First-principles data

gaseous tris(dimethylamido)aluminium (Al(NMe2)3), Al atom (bonded to 3 N), isolated molecule | r2SCAN+rVV10 | length of the Al–N bond 1.78 Å
low-cristobalite SiO2 (101) facet terminated by single silanols at 4.9/nm², Al atom (in AlClH2N; bonded to N and Cl, and to 2 O of the surface) of the adsorbed product of the step O-AlCl2* + NH3 → O-AlCl(NH2)* + HCl (earlier: AlCl3 monomer binds at O-H and loses Cl as HCl), adsorbate coverage of 0.61 per nm² | r2SCAN+rVV10 (remark: the product may have lower forms) | length of the Al–N bond 1.82 Å | length of the Al–Cl bond 2.14 Å | shortest adsorbate–surface Al–O distance 1.71 Å | distance from Al to the farthest surface O atom bonded to it 1.93 Å | vertical offset Δz from the highest non-H atom of the pre-adsorption surface 0.8 Å